First-principles data

Task: estimate the ωB97X-D3(BJ) result for gaseous SnCl2(NH2)2⁺ (doublet, cation of: diamidodichlorotin).
Answer: Hirshfeld charge on the Sn atom 0.74 e, Hirshfeld charge on each Cl atom -0.07 e, least positive Hirshfeld charge on one amido ligand -0.01 e, most positive Hirshfeld charge on one amido ligand 0.40 e, Hirshfeld spin population on the Sn atom 0.03 and Hirshfeld spin population on each Cl atom 0.01

Task: estimate the r2SCAN+rVV10 result for tetragonal (P42/nmc) ZrO2 doped with 6.25 at.% Ge (cation basis) (εxx = εyy = +2% referred to the polar phase's (111) plane, this phase's own lowest-energy orientation, one SQS realization, Zr30Ge2O64) (remark: the tetragonal cell is distorted, and is tetragonal only on average).
Answer: volume per cation site 34.16 Å³ and mean in-plane stress (positive if tensile) 3.2 GPa